formula & space group & case & method & remark & isotropic hyperfine interaction with the ²⁹Si nucleus [MHz] & axial spin-dipolar term b of the ²⁹Si A-tensor (A∥ = a_iso + 2b) [MHz] \\
\hline
diamond cubic Si & Fd-3m & S on Si's site next to interstitial Cl, charge 0, spin 1/2, about Cs symmetry, nucleus: Si with 3 Si at 2.30 to 2.31 Å, with the most spin & r²SCAN on HSE06 geometries & the isotropic part lacks core polarization & -127 & -51.3 \\